First-principles data

K2Sc2US6 (C2/m, No. 12) by r²SCAN+rVV10 => closest Sc–S contact distance 2.60 angstrom, closest U–S contact distance 2.69 angstrom, closest K–S contact distance 3.13 angstrom